Computed values

Task: estimate the RPBE ΔSCF on r²SCAN+rVV10 geometries result for a surface Ru atom (bonded to H, O and 9 Ru; 1.1 Å below the adsorbate-free surface's top heavy atom) beside the adsorbed product of the step RuCp2 → C10H9Ru* + H* (RuCp2 dissociates at a C-H bond of a ring) on O-precovered Ru(0001) (0.25 ML, hcp sites, 2×2) (coverage 0.99 per nm²) (remark: its lab check passed, but had no case like this; the product may have lower forms).
Answer: core-level Ru 3d5/2 binding energy (from the Fermi level, calibrated to one measured line) 279.97 eV and core-level Ru 3d5/2 binding-energy shift (relative to the substrate's own line) -0.02 eV

Task: estimate the RPBE ΔSCF on r²SCAN+rVV10 geometries result for a surface Ru atom (bonded to 6 Al and 4 Ru, and to C and Ga of the adsorbate; 0.2 Å above the adsorbate-free surface's top heavy atom) beside intact adsorbed GaEt3 on RuAl(110) (clean surface) (coverage 1.00 per nm²) (remark: its lab check passed, but had no case like this; partly dissociated, with a bond stretched by over 18%; its calibration, in a metal, may not carry over; at best metastable, as a reacted form is lower).
Answer: core-level Ru 3d5/2 binding energy (from the Fermi level, calibrated to one measured line) 278.95 eV